{"formula": "polar orthorhombic (Pca21) Hf0.5Zr0.5O2 with Sn on 6.25% of the cation sites", "case": "(001) film at 0% biaxial strain, one quasi-random Hf15Zr15Sn2O64 cell, single domain, axis 1 the long one and 3 along the polarization as counted from fluorite", "xc": "GGA-PBEsol", "remark": "not checked against measurements", "d33,f along the film normal [pm/V]": -4.59}
{"formula": "wurtzite AlN with Mg on 16.7% of the cation sites and Ta on 8.33% of the cation sites", "case": "(0001) film at -2% biaxial strain, one quasi-random Al36Mg8Ta4N48 cell, single domain", "xc": "r2SCAN+rVV10", "remark": "this method missed its lab check", "d33,f along the film normal [pm/V]": 3.96}
{"formula": "polar orthorhombic (Pca21) ZrO2", "case": "(001) film at -3% biaxial strain, single domain, axis 1 the long one and 3 along the polarization as counted from fluorite", "xc": "DFT-LDA", "remark": "not checked against measurements; functionals disagree widely", "d33,f along the film normal [pm/V]": -1.99}
{"formula": "wurtzite Al0.75Sc0.25N with Y on 16.7% of the cation sites", "case": "(0001) film at +2% biaxial strain, one quasi-random Al28Sc12Y8N48 cell, single domain", "xc": "GGA-PBEsol", "remark": "the same calculation in r2SCAN+rVV10 missed its lab check", "d33,f along the film normal [pm/V]": 23.79}
{"formula": "wurtzite ZnO doped with 16.7% Mg on the cation sites", "case": "(0001) film, biaxial strain ε = +2%, one Zn40Mg8O48 quasirandom cell, no domain walls", "xc": "DFT-LDA", "remark": "the same calculation in r2SCAN+rVV10 missed its lab check", "d33,f along the film normal [pm/V]": 9.70}
{"formula": "wurtzite GaN doped with 16.7% B on the cation sites", "case": "(0001) film, biaxial strain ε = 0%, one Ga40B8N48 quasirandom cell, no domain walls", "xc": "GGA-PBEsol", "remark": "the same calculation in r2SCAN+rVV10 missed its lab check; functionals disagree widely", "d33,f along the film normal [pm/V]": -0.95}
{"formula": "polar orthorhombic (Pca21) Hf0.5Zr0.5O2", "case": "(011) film at -3% biaxial strain, one quasi-random Hf16Zr16O64 cell, single domain, axis 1 the long one and 3 along the polarization as counted from fluorite", "xc": "GGA-PBEsol", "remark": "not checked against measurements", "d33,f along the film normal [pm/V]": -0.65}
{"formula": "O-deficient orthorhombic Pca2_1 Hf0.5Zr0.5O2 with uncompensated vacancies on 1.56% of the O sites", "case": "film orientation (111), biaxial strain -2%, alloy model: one Hf16Zr16O63 SQS, domain state: single, tensor axes: 1 = long axis, 3 = P direction from the fluorite reference", "xc": "DFT-LDA", "remark": "not checked against measurements", "d33,f along the film normal [pm/V]": -3.34}
{"formula": "wurtzite Al0.67Sc0.33N doped with 8.33% Y on the cation sites", "case": "(0001) film, biaxial strain ε = +1%, one Al28Sc16Y4N48 quasirandom cell, no domain walls", "xc": "r2SCAN+rVV10", "remark": "this method missed its lab check", "d33,f along the film normal [pm/V]": 16.89}
{"formula": "Ti-doped polar orthorhombic ZrO2 (Pca2₁) with Ti on 6.25% of cation sites", "case": "film orientation (111), biaxial strain +2%, alloy model: one Zr30Ti2O64 SQS, domain state: single, tensor axes: 1 = long axis, 3 = P direction from the fluorite reference", "xc": "GGA-PBEsol", "remark": "not checked against measurements", "d33,f along the film normal [pm/V]": -0.16}
{"formula": "wurtzite ZnO doped with 25% Be on the cation sites", "case": "(0001) film, biaxial strain ε = +2%, one Zn36Be12O48 quasirandom cell, no domain walls", "xc": "r²SCAN", "remark": "the same calculation in r2SCAN+rVV10 missed its lab check", "d33,f along the film normal [pm/V]": 6.75}
{"formula": "vacancy-compensated Sr-doped Pca2₁ ZrO2, Sr on 3.12% of cation sites and vacancies on 1.56% of O sites", "case": "film orientation (111), biaxial strain +2%, alloy model: one Zr31SrO63 SQS, domain state: single, tensor axes: 1 = long axis, 3 = P direction from the fluorite reference", "xc": "r2SCAN+rVV10", "remark": "not checked against measurements", "d33,f along the film normal [pm/V]": -0.79}
{"formula": "polar orthorhombic (Pca21) Hf0.5Zr0.5O2 with Sc on 12.5% of the cation sites and compensating vacancies on 3.12% of the O sites", "case": "(001) film at +2% biaxial strain, one quasi-random Hf14Zr14Sc4O62 cell, single domain, axis 1 the long one and 3 along the polarization as counted from fluorite", "xc": "GGA-PBEsol", "remark": "not checked against measurements", "d33,f along the film normal [pm/V]": -4.78}
{"formula": "wurtzite AlN doped with 41.7% Sc on the cation sites", "case": "zero stress, single Al28Sc20N48 SQS, monodomain state", "xc": "r2SCAN+rVV10", "remark": "functionals disagree widely", "effective d33,f of a film clamped by its substrate, along c [pm/V]": 17.15}
{"formula": "vacancy-compensated Ba-doped Pca2₁ ZrO2, Ba on 6.25% of cation sites and vacancies on 3.12% of O sites", "case": "film orientation (111), biaxial strain 0%, alloy model: one Zr30Ba2O62 SQS, domain state: single, tensor axes: 1 = long axis, 3 = P direction from the fluorite reference", "xc": "DFT-LDA", "remark": "not checked against measurements", "d33,f along the film normal [pm/V]": -4.26}
{"formula": "wurtzite-type Al0.75Sc0.25N containing O at 6.25% of anion sites and charge-balancing cation vacancies at 2.08% of cation sites", "case": "(0001) film, biaxial strain ε = -1%, one Al35Sc12N45O3 quasirandom cell, no domain walls", "xc": "r²SCAN", "remark": "the same calculation in r2SCAN+rVV10 missed its lab check", "d33,f along the film normal [pm/V]": 6.29}
{"formula": "wurtzite AlN co-doped with Ca (16.7% of cation sites) and Zr (16.7% of cation sites)", "case": "(0001) film, biaxial strain ε = -3%, one Al32Ca8Zr8N48 quasirandom cell, no domain walls", "xc": "r²SCAN", "remark": "the same calculation in r2SCAN+rVV10 missed its lab check", "d33,f along the film normal [pm/V]": 3.58}
{"formula": "vacancy-compensated Mg-doped Pca2₁ HfO2, Mg on 3.12% of cation sites and vacancies on 1.56% of O sites", "case": "film orientation (001), biaxial strain +1%, alloy model: one Hf31MgO63 SQS, domain state: single, tensor axes: 1 = long axis, 3 = P direction from the fluorite reference", "xc": "DFT-LDA", "remark": "not checked against measurements", "d33,f along the film normal [pm/V]": -4.23}
{"formula": "wurtzite AlN doped with 8.33% La on the cation sites", "case": "(0001) film, biaxial strain ε = +2%, one Al44La4N48 quasirandom cell, no domain walls", "xc": "r²SCAN", "remark": "the same calculation in r2SCAN+rVV10 missed its lab check", "d33,f along the film normal [pm/V]": 6.35}
{"formula": "polar orthorhombic (Pca21) ZrO2 with Ga on 6.25% of the cation sites and compensating vacancies on 1.56% of the O sites", "case": "(001) film at +1% biaxial strain, one quasi-random Zr30Ga2O63 cell, single domain, axis 1 the long one and 3 along the polarization as counted from fluorite", "xc": "r2SCAN+rVV10", "remark": "not checked against measurements", "d33,f along the film normal [pm/V]": -4.33}
{"formula": "AlN (wurtzite)", "case": "(0001) film, -1% biaxial strain, single-domain", "xc": "r²SCAN", "remark": "not checked against measurements", "d33,f along the film normal [pm/V]": 3.13}
{"formula": "polar orthorhombic (Pca21) HfO2 with Al on 6.25% of the cation sites and Nb on 6.25% of the cation sites", "case": "(001) film at -2% biaxial strain, one quasi-random Hf28Al2Nb2O64 cell, single domain, axis 1 the long one and 3 along the polarization as counted from fluorite", "xc": "GGA-PBEsol", "remark": "not checked against measurements", "d33,f along the film normal [pm/V]": -1.93}
{"formula": "wurtzite AlN with B on 12.5% of the cation sites and La on 12.5% of the cation sites", "case": "stress-free, one quasi-random Al36B6La6N48 cell, single domain", "xc": "r²SCAN", "remark": "the same calculation in r2SCAN+rVV10 missed its lab check", "effective d33,f of a film clamped by its substrate, along c [pm/V]": 5.59}
{"formula": "wurtzite AlN doped with 8.33% Lu on the cation sites", "case": "(0001) film, biaxial strain ε = 0%, one Al44Lu4N48 quasirandom cell, no domain walls", "xc": "r²SCAN", "remark": "the same calculation in r2SCAN+rVV10 missed its lab check", "d33,f along the film normal [pm/V]": 5.01}